formula, space group, case, theory, result
AuAgO, No. 67, uniaxially strained by +2.4% along [100], GGA-PBEsol, longest distance from Au to its first shell of neighbours 1.997 Å; mean transverse strain -1.023 %
AgIn2Au3, No. 12, under an applied pressure of 4 GPa, r²SCAN, longest distance from Au to its first shell of neighbours 3.526 Å; change in volume -5.029 %
Hg2CuAuSi2, No. 22, -, GGA-PBEsol, longest distance from Au to its first shell of neighbours 2.826 Å
Ag2AuPd, No. 25, -3% biaxial strain parallel to (001), GGA-PBEsol, longest distance from Au to its first shell of neighbours 2.872 Å; strain normal to the (001) plane 3.520 %